DFT results

the gas-phase dissociation PhCHO → C7H5O (SMILES O=[C]c1ccccc1) + H (parent molecule: benzaldehyde) was studied in CCSD(T)//ωB97X-D3(BJ) (remark: not checked against measurements), where its bond dissociation energy (BDE) at 0 K equals 3.86 eV. cleavage of the SbF₂–H bond in gas-phase SbHF₂ was studied in CCSD(T)//ωB97X-D3(BJ) (remark: not checked against measurements), where its bond dissociation energy (BDE) at 0 K equals 2.72 eV. Within ωB97X-D3(BJ), the pre-reaction complex of the gas-phase oxidative addition Ru(C₆H₆) + H₂O → RuH(C₆H₆)(OH) (S = 1) is found to have a net charge of the first reactant fragment from Hirshfeld population analysis of -0.16 e and an integrated spin density on the atoms of reactant 1 of 1.95. thermal ALD of PtSi on Si-terminated PtSi(011) (axes b < a < c) from Pt(CH3)2(CO)2, then SiH3Cl (doses: 10 Pa for 2 s then 100 Pa for 10 s, with 5 s purges) was studied in a mean-field microkinetic model on rev-vdW-DF2 (worse than guessing on published processes) (remark: this model missed its lab check; growth from the precursor alone may be false; the model has no sink for the precursor's carbon, so any that stays limits growth; some by-products' volatility is assumed; saturation is unsure, as dense layers rebuild the surface; no growth of PtSi, with solid C favoured; that may be false, as this functional puts deposition too far uphill; not yet steady), where its net growth per cycle (GPC) of Pt at 200 °C equals 0.014 atoms/nm² and its net growth per cycle (GPC) of Si at 200 °C equals 0.014 atoms/nm². vacant O site near the boundary between non-crystalline HfO₂ and non-crystalline InGa₃Zn₂O₈ (0.7 Å into the amorphous InGa3Zn2O8 from interface 1, total charge 0, reaction: the O vacancy + H2 → 2 H on its cations) was studied in RPBE (remark: one path at one site in one model; an end point may not be fully relaxed; more than one step, with one saddle converged; not checked against measurements), where its forward energy barrier equals 1.38 eV. AlCl3 adsorbed on chlorinated monoclinic HfO2(-111), with 2.3 terminal Cl and 6.9 bridging Cl per nm² (coverage 0.76 per nm², intact) was studied in HSE06-D3//r2SCAN+rVV10 (remark: not checked against measurements; counts from the monomer, though the vapour can be largely dimers), where its E_ad (negative values indicate attraction to the surface) equals -1.19 eV. Within DFT (r2SCAN), an O atom (bonded to 1 In and 3 Zn; 3.20 Å from the defect) at interstitial H (charge -1; as a hydroxyl; nearest metals Zn at 2.2 Å, In at 2.4 Å, Zn at 2.5 Å, In at 2.6 Å and Zn at 2.6 Å) in amorphous In-Zn-O with In:Zn = 1:3 (remark: such values missed their lab check; a learned potential made the glass; it may ionize in a larger cell; metals trap two of the electrons, and in HSE06 such forms are almost never as stable as charge +1; includes a lasting rearrangement of the glass) is found to have a C_Q (e²qQ/h) of ¹⁷O of 1.62 MHz and an electric-field-gradient (EFG) asymmetry η of 0.42. Within DFT (r2SCAN), the asymmetric 48.9° grain boundary (1 -4 0)/(-10 -2 7) (Σ51) in bcc W is found to have an interface excess volume per area of 0.31 angstrom and a d_min(W-W) of 2.47 angstrom. Within B2GP-PLYP-D3(BJ)//ωB97X-D3(BJ), the gas-phase ion-pair formation e⁻ + nPrCOOH → nPr⁺ (rearranged) + HOCO⁻ + e⁻ (parent molecule: butyric acid) (remark: not checked against measurements) is found to have a thermochemical threshold at 0 K of 9.72 eV. gaseous AsHMe (name: hydrido(methyl)arsenic) was studied in ωB97M-V//ωB97X-D3(BJ), where its As(4p) character of the attached electron's orbital at the anion's equilibrium geometry equals 95 % and its excess-electron orbital RMS radius (optimised anion) equals 1.8 angstrom. the elementary step CH₃C(CH₃)O* + * → CH₃CCH₃* + O* on Al₃Ti(110) with Al termination was studied in optB88-vdW//rev-vdW-DF2 (remark: not checked against measurements), where its energy change of the surface reaction, each species adsorbed on its own equals -1.25 eV. Within harmonic transition-state theory on RPBE//rev-vdW-DF2, H₂(a) → 2 H(a) over Ir(111) predosed with F to 13.6 atoms/nm² (surface cell area 1.03 nm²) is found to have a log10 k_f(200 °C) in s⁻¹ of 9.5, a log10 k_f(300 °C) in s⁻¹ of 10.0, a log10 k_f(400 °C) in s⁻¹ of 10.4, a lg(k_rev/s⁻¹) at 300 °C, site-normalised, unit coverages of 10.4 and a log10 of the reactive sticking coefficient at 300 °C, neglecting site blocking by the layer of -1.0. gaseous MoSF⁺ (triplet, cation of: fluorosulfidomolybdenum) was studied in ωB97X-D3(BJ), where its d(Mo–S) equals 2.026 angstrom, its d(Mo–F) equals 1.814 angstrom and its F-Mo-S bond angle equals 115 deg. A Cu dopant on a Si site in cubic CoSi [P2₁3] was studied in PBEsol + defect scattering theory (remark: not checked against measurements; only the initial slope, as a whole at.% may add far less; may not be converged with the cell's size), where its Δρ_0/c in the dilute limit equals 321 μΩ cm per at.%. Within ωB97X-D3(BJ), the transition structure for formation of MoO₂(C₂H₅)Br and Zn(C₂H₅)Br via gas-phase ligand exchange of MoO₂Br₂ with Zn(C₂H₅)₂ (on the singlet potential energy surface) is found to have a r_Zn–Br (forming bond) of 3.01 angstrom and a Mayer bond index for the forming Zn-Br bond of 0.06. Within LAK, WC-type MoP (remark: not checked against measurements) is found to have an areal ballistic conductance for transport normal to the (0001) plane of 0.726 ×10¹⁵ S/m², an areal ballistic conductance for transport normal to the (101̄0) plane of 0.580 ×10¹⁵ S/m², an areal ballistic conductance for transport normal to the (112̄0) plane of 0.585 ×10¹⁵ S/m², an areal ballistic conductance for transport normal to the (101̄1) plane of 0.670 ×10¹⁵ S/m² and a mean ballistic G/A, averaged over all planes of 0.644 ×10¹⁵ S/m². Within ωB97M-V//ωB97X-D3(BJ), cleavage of the BrF–F bond in gas-phase BrF₂ (remark: not checked against measurements) is found to have a bond dissociation energy (BDE) at 0 K of 1.27 eV. *SiI₃OCH(CH₃)₂ → *CH₃CH(CH₃)O + *SiI₃ on the Si-terminated (111) facet of C54-TiSi₂ was studied in rev-vdW-DF2 (remark: not checked against measurements), where its energy change of the surface reaction, each species adsorbed on its own equals -0.78 eV. Within r2SCAN+rVV10, the reaction MoCl5 → MoCl4* + Cl* at a full inhibitor layer of (dimethylamino)trimethylsilane (bound by SiMe3(NMe2) + H* → SiC3H9* + C2H7N; 3.9 per nm²) on OH-terminated amorphous Ta₂O₅ (4.7 OH nm⁻²) (1.27 nm² supercell) (remark: not checked against measurements; from a constrained structure, not a true saddle; includes a rearrangement of the surface; one patch of a glass that a learned potential made; the slab has a lower form) is found to have an E_TS − E(separated reactants) of 2.67 eV and an activation barrier relative to the adsorbed state of 3.19 eV. Decohesion at a (110) layer of interstitial hydrogen atoms in cubic InP [F4̄3m] (8.11 H/nm² (2 per primitive 2D cell) in the cleavage plane, charge-neutral cell, interlayer spacing of 2.09 Å at the cut, both faces terminated by In and P) was studied in r2SCAN+rVV10 on r2SCAN geometries (remark: not checked against measurements; the guests' form in the crystal is probably only metastable), where its change in rigid work of separation per H atom relative to the pure crystal equals -0.06 eV, its σ_max of the rigid traction–separation curve (estimated at the r²SCAN peak position) equals 14.6 GPa and its relative change in peak traction compared with the pure crystal, estimated at the r2SCAN peak opening equals -3.3 %. Within scalar-relativistic PBE0, a single gas-phase pair of neutral Ar and Br atoms (lowest-lying state found, classical elastic scattering, repulsive part of the interaction, vs. relative kinetic energy) (remark: not checked against measurements) is found to have a transport cross-section σ_tr at E = 100 eV of 4.08 Å², a transport cross-section σ_tr at E = 300 eV of 2.39 Å², a transport cross-section σ_tr at E = 1000 eV of 1.14 Å² and a transport cross-section σ_tr at E = 3000 eV of 0.550 Å². Within DFT (r2SCAN), an O atom (bonded to 1 In, 2 Ga and 1 Zn at 1.93 to 2.18 Å) in amorphous multicomponent oxide with In, Ga and Zn cations in a mole ratio of 2:2:1 (quenched sample no. 3, free of defects) (remark: such values missed their lab check; a learned potential made the glass) is found to have a C_Q (e²qQ/h) of ¹⁷O of 3.14 MHz and an electric-field-gradient (EFG) asymmetry η of 0.48. Within B3LYP-D4/C-PCM with no outer waters, the monocation [Cr(C₂H₆O₇P₂)(H₂O)₄]⁺ in water solution (octahedral, quartet, ligand bound by 2 phosphoryl O, protonated at alcohol O and phosphoryl O ×2; ligand, in any protonation state: 1-hydroxyethane-1,1-diphosphonate) is found to have a distance from the most positive H to its bonded O atom of 0.973 angstrom, a vibrational ZPE of 553.2 kJ/mol and a Cr coordination number of 6. An O atom (bonded to 3 In and 1 Ga at 2.07 to 2.27 Å) in amorphous In-Ga oxide (In:Ga = 2:1) (defect-free, quenched sample 2) was studied in LAK on r2SCAN geometries (remark: such values missed their lab check; a learned potential made the glass), where its C_Q (e²qQ/h) of ¹⁷O equals -3.17 MHz. Zn-Zr co-doped wurtzite AlN with 4.17% Zn and 4.17% Zr on the cation sites (no applied stress, one SQS realization with cell contents Al₄₄Zn₂Zr₂N₄₈) was studied in hybrid DFT (HSE06), where its static dielectric constant perpendicular to c at fixed strain equals 8.20 and its static dielectric constant along c at fixed strain equals 10.05. N on O's site in amorphous InGaZnO4 (at an O site originally bonded to Zn at 1.91 Å, In at 2.09 Å, In at 2.18 Å, In at 2.27 Å, Fermi level at the conduction band minimum, against ½N2 and ½O2) was studied in DFT (r2SCAN) (remark: a learned potential made the glass; not checked against measurements, and a related check on crystals missed; one site in one model; the holes would rather be in the valence band), where its energy of formation for charge state +1 equals 6.48 eV. inward diffusion of N at the Al-terminated RuAl(100) surface (the most weakly bound atom of an adsorbed layer of 9.8 N atoms/nm² (7 per cell), with the others left on the surface, from its most stable site on the surface to that up to 2.15 Å deep) was studied in RPBE on rescaled rev-vdW-DF2 geometries (remark: not checked against measurements), where its energy barrier for the entire pathway, neglecting zero-point vibrational energy equals 3.14 eV. The reaction MoO2Cl* + H2 → MoHO2* + HCl on AlN(0001) surface (3/4 ML NH₂ + 1/4 ML NH₃ atop Al) bearing N-MoO₂Cl* formed from N-H* and MoO₂Cl₂ with release of HCl (1.00 nm² supercell) was studied in ωB97M-V//r2SCAN+rVV10 (remark: not checked against measurements; the adsorbed by-product has given its proton to another atom; the polar slab has an unscreened field; the precursor's own reaction is doubtful; the reference surface relaxed to a lower form), where its reaction energy from the separated reactants to the adsorbed products equals 1.19 eV and its by-product desorption energy equals 0.42 eV. Within ωB97X-D3(BJ), the reactant complex of the gas-phase reaction MoCl5 + Si(NH2)(OSiH3)3 → Mo(NHSi(OSiH3)3)Cl4 + HCl (doublet; second reactant: a molecular model of an amino group on oxide; surface modeled: silicon oxynitride) is found to have a d(H–Cl) for the bond formed by the reaction of 2.63 angstrom and a Mayer bond order for the hydrogen–chlorine bond established in the course of the reaction of 0.00. antipolar orthorhombic (Pbca) ZrO2 with Lu on 12.5% of the cation sites and Ta on 12.5% of the cation sites (stress-free, one quasi-random Zr24Lu4Ta4O64 cell) was studied in DFT (LDA) (remark: not checked against measurements), where its computed bandgap energy (counting any defect levels) equals 3.39 eV. gaseous HfCl3(OMe) was studied in PBE0-D3(BJ), where its electric dipole moment equals 3.25 D, its energy of the highest-lying occupied molecular orbital equals -9.13 eV, its computed HOMO–LUMO gap equals 7.85 eV, its zero-point vibrational correction equals 118.8 kJ/mol, its molar entropy under standard conditions of pressure, 298 K equals 417 J/(mol K) and its harmonic frequency of the mode with the highest IR intensity equals 1232 cm-1. Within ωB97M-V without VV10//ωB97X-D3(BJ), gaseous NI3 (name: nitrogen triiodide) (remark: not checked against measurements) is found to have an isotropic static electronic polarizability of 16.8 Å3.